DFT results

cubic intermetallic BaCa3Ir in Pm-3m | r2SCAN meta-GGA | shear modulus μ: 16.3 GPa | Young's modulus (Y): 41.5 GPa | Poisson's ratio (μ): 0.27 | ρ_calc: 4.06 g/cm3 | bulk modulus: 30.6 GPa | A^U: 0.55
monoclinic Cu3(P2O7)2 in P21/c | r2SCAN meta-GGA | shear modulus μ: 34.4 GPa | Young's modulus (Y): 79.5 GPa | Poisson's ratio (μ): 0.15 | ρ_calc: 3.47 g/cm3 | bulk modulus: 35.0 GPa | A^U: 0.90
Co8Pt in I4/mmm | r2SCAN meta-GGA | shear modulus μ: 102 GPa | Young's modulus (Y): 262 GPa | Poisson's ratio (μ): 0.28 | ρ_calc: 10.7 g/cm3 | bulk modulus: 201 GPa | A^U: 1.1
hexagonal Sc3AgAl3Ge2 (scandium silver aluminum germanide) in P-62m | r2SCAN meta-GGA | shear modulus μ: 54.5 GPa | Young's modulus (Y): 138 GPa | Poisson's ratio (μ): 0.27 | ρ_calc: 4.82 g/cm3 | bulk modulus: 98.1 GPa | A^U: 0.34
tetragonal Ba3Sc2O7 (barium scandium oxide) in I4/mmm | r2SCAN meta-GGA | shear modulus μ: 45.8 GPa | Young's modulus (Y): 120 GPa | Poisson's ratio (μ): 0.31 | ρ_calc: 5.39 g/cm3 | bulk modulus: 107 GPa | A^U: 0.46
MnCoGe in P-62m | r2SCAN meta-GGA | shear modulus μ: 80.5 GPa | Young's modulus (Y): 203 GPa | Poisson's ratio (μ): 0.26 | ρ_calc: 8.15 g/cm3 | bulk modulus: 134 GPa | A^U: 0.25
tetragonal CuMg14ZnO16 (copper magnesium zinc oxide) in P4/mmm | r2SCAN meta-GGA | shear modulus μ: 122 GPa | Young's modulus (Y): 294 GPa | Poisson's ratio (μ): 0.21 | ρ_calc: 4.03 g/cm3 | bulk modulus: 169 GPa | A^U: 0.24
tetragonal Cu2TaGe (copper tantalum germanide) in P4/mmm | r2SCAN meta-GGA | shear modulus μ: 83.0 GPa | Young's modulus (Y): 215 GPa | Poisson's ratio (μ): 0.30 | ρ_calc: 11.3 g/cm3 | bulk modulus: 176 GPa | A^U: 0.31
hexagonal intermetallic Ti5Sn3 in P63/mcm | r2SCAN meta-GGA | shear modulus μ: 53.6 GPa | Young's modulus (Y): 139 GPa | Poisson's ratio (μ): 0.30 | ρ_calc: 6.51 g/cm3 | bulk modulus: 114 GPa | A^U: 0.54
trigonal intermetallic Ti3TaSn2 in P-3m1 | r2SCAN meta-GGA | shear modulus μ: 56.9 GPa | Young's modulus (Y): 149 GPa | Poisson's ratio (μ): 0.31 | ρ_calc: 8.55 g/cm3 | bulk modulus: 128 GPa | A^U: 0.55
Mo2GaC MAX phase in P63/mmc | r2SCAN meta-GGA | shear modulus μ: 101 GPa | Young's modulus (Y): 261 GPa | Poisson's ratio (μ): 0.29 | ρ_calc: 8.58 g/cm3 | bulk modulus: 202 GPa | A^U: 0.64 [experiment: density 8.79 g/cm³ (theoretical density from lattice parameters)]
tetragonal intermetallic Cr4Ni15Ga in P4/mmm | r2SCAN meta-GGA | shear modulus μ: 94.7 GPa | Young's modulus (Y): 245 GPa | Poisson's ratio (μ): 0.29 | ρ_calc: 8.75 g/cm3 | bulk modulus: 196 GPa | A^U: 1.4
monoclinic Sc6AsP2S3 in C2/m | r2SCAN meta-GGA | shear modulus μ: 68.9 GPa | Young's modulus (Y): 168 GPa | Poisson's ratio (μ): 0.22 | ρ_calc: 3.74 g/cm3 | bulk modulus: 99.4 GPa | A^U: 0.35
hexagonal intermetallic Mg2CoSn in P63/mmc | r2SCAN meta-GGA | shear modulus μ: 45.3 GPa | Young's modulus (Y): 112 GPa | Poisson's ratio (μ): 0.24 | ρ_calc: 5.16 g/cm3 | bulk modulus: 69.7 GPa | A^U: 0.20
monoclinic C9H24Ga2N2 in P2/c | r²SCAN+rVV10 | shear modulus μ: 6.1 GPa | Young's modulus (Y): 15.2 GPa | Poisson's ratio (μ): 0.25 | ρ_calc: 1.60 g/cm3 | bulk modulus: 10.0 GPa | A^U: 0.29
orthorhombic ordered Mo3Ge0.75Si0.25 in Pmmm | r2SCAN meta-GGA | shear modulus μ: 131 GPa | Young's modulus (Y): 337 GPa | Poisson's ratio (μ): 0.28 | ρ_calc: 9.73 g/cm3 | bulk modulus: 256 GPa | A^U: 0.14
orthorhombic La2PtAs (lanthanum platinum arsenide) in Cmcm | r²SCAN+rVV10 | shear modulus μ: 28.0 GPa | Young's modulus (Y): 75.1 GPa | Poisson's ratio (μ): 0.34 | ρ_calc: 8.37 g/cm3 | bulk modulus: 77.4 GPa | A^U: 1.3
triclinic Ru4O3F9 in P1 | r2SCAN meta-GGA | shear modulus μ: 43.3 GPa | Young's modulus (Y): 104 GPa | Poisson's ratio (μ): 0.20 | ρ_calc: 5.35 g/cm3 | bulk modulus: 52.5 GPa | A^U: 3.5
tetragonal Ti2Mn2CoIrGe2 in P-4m2 | r2SCAN meta-GGA | shear modulus μ: 126 GPa | Young's modulus (Y): 320 GPa | Poisson's ratio (μ): 0.27 | ρ_calc: 9.86 g/cm3 | bulk modulus: 230 GPa | A^U: 0.01
orthorhombic Zr3GaN (zirconium gallium nitride) in Cmcm | r2SCAN meta-GGA | shear modulus μ: 96.7 GPa | Young's modulus (Y): 240 GPa | Poisson's ratio (μ): 0.24 | ρ_calc: 6.92 g/cm3 | bulk modulus: 152 GPa | A^U: 0.28
double perovskite NaGdMgWO6 | r2SCAN meta-GGA | shear modulus μ: 75.8 GPa | Young's modulus (Y): 193 GPa | Poisson's ratio (μ): 0.27 | ρ_calc: 6.95 g/cm3 | bulk modulus: 139 GPa | A^U: 0.02
rhombohedral CuNiFe2Cr8S16 in R3m | r2SCAN meta-GGA | shear modulus μ: 35.2 GPa | Young's modulus (Y): 93.8 GPa | Poisson's ratio (μ): 0.33 | ρ_calc: 3.98 g/cm3 | bulk modulus: 94.1 GPa | A^U: 0.46
C13H22O in P21 | r²SCAN+rVV10 | shear modulus μ: 3.9 GPa | Young's modulus (Y): 10.3 GPa | Poisson's ratio (μ): 0.31 | ρ_calc: 1.17 g/cm3 | bulk modulus: 9.3 GPa | A^U: 1.2
NbMn2 Laves phase | r2SCAN meta-GGA | shear modulus μ: 99.8 GPa | Young's modulus (Y): 231 GPa | Poisson's ratio (μ): 0.16 | ρ_calc: 7.65 g/cm3 | bulk modulus: 112 GPa | A^U: 0.04
triclinic K4ZnO3 (potassium zinc oxide) in P-1 | r2SCAN meta-GGA | shear modulus μ: 11.3 GPa | Young's modulus (Y): 30.0 GPa | Poisson's ratio (μ): 0.34 | ρ_calc: 2.93 g/cm3 | bulk modulus: 29.1 GPa | A^U: 1.3
cubic intermetallic ScRhAgIn in F-43m | r2SCAN meta-GGA | shear modulus μ: 37.5 GPa | Young's modulus (Y): 102 GPa | Poisson's ratio (μ): 0.36 | ρ_calc: 8.68 g/cm3 | bulk modulus: 126 GPa | A^U: 1.6
Ba4Ag2In in R-3m | r2SCAN meta-GGA | shear modulus μ: 10.9 GPa | Young's modulus (Y): 27.4 GPa | Poisson's ratio (μ): 0.26 | ρ_calc: 5.15 g/cm3 | bulk modulus: 18.7 GPa | A^U: 0.22
trigonal CrNiSb2 (chromium nickel antimonide) in P-3m1 | r2SCAN meta-GGA | shear modulus μ: 49.5 GPa | Young's modulus (Y): 126 GPa | Poisson's ratio (μ): 0.27 | ρ_calc: 7.65 g/cm3 | bulk modulus: 90.4 GPa | A^U: 0.23
trigonal Sr3Mn2WO9 (strontium manganese tungsten oxide) in P-3m1 | r²SCAN+U | shear modulus μ: 87.7 GPa | Young's modulus (Y): 222 GPa | Poisson's ratio (μ): 0.27 | ρ_calc: 6.33 g/cm3 | bulk modulus: 159 GPa | A^U: 0.05
HfPd5Al4 in P4/mmm | r2SCAN meta-GGA | shear modulus μ: 52.7 GPa | Young's modulus (Y): 143 GPa | Poisson's ratio (μ): 0.36 | ρ_calc: 9.11 g/cm3 | bulk modulus: 167 GPa | A^U: 2.1
tetragonal intermetallic NiAu3 in P4/mmm | r2SCAN meta-GGA | shear modulus μ: 32.9 GPa | Young's modulus (Y): 92.5 GPa | Poisson's ratio (μ): 0.40 | ρ_calc: 17.2 g/cm3 | bulk modulus: 162 GPa | A^U: 3.3
tetragonal Ca3Ti2O7 (calcium titanium oxide) in I4/mmm | r2SCAN meta-GGA | shear modulus μ: 97.2 GPa | Young's modulus (Y): 244 GPa | Poisson's ratio (μ): 0.26 | ρ_calc: 3.79 g/cm3 | bulk modulus: 167 GPa | A^U: 0.07 [experiment: Ca3Ti2O7 (Cmc21): density 3.75 g/cm³ (annealed at 1200 C)]